Simulation summary

Calculations on AlWGe in No. 43 with r²SCAN yield an E_form of -0.06 eV atom⁻¹. Calculations on BeNa2SiSe4 in No. 7 with r²SCAN yield a mean atomic volume of 23.4 Å³ per atom. With r²SCAN, we obtain for the SrBaLi2P2(10-11) surface in No. 164 (remark: may be polar) a γ_surf of 0.90 J m-2. With r²SCAN, we obtain for ZrTb5N6 in No. 12 a bulk elastic modulus of 187 GPa. Calculations on CdCsAs in No. 187 with r²SCAN+rVV10 yield an E_form of -0.53 eV atom⁻¹. With r²SCAN, we obtain for Sc9Al4N6 in Cmcm a calculated density of 3.66 g cm⁻³, an energy relative to the most stable decomposition products of 96 meV atom⁻¹, an E_coh per atom of 5.65 eV atom⁻¹ and a Fermi-level density of states of 0.26 per eV per atom. Calculations on Zn3BeTe4 in I-42m with r²SCAN+rVV10 yield a calculated density of 5.59 g cm⁻³, an energy relative to the most stable decomposition products of 6 meV atom⁻¹ and an E_coh per atom of 2.88 eV atom⁻¹. With r²SCAN, we obtain for Ru3SeS5 in No. 19 a net spin moment of 0.00 μB/atom.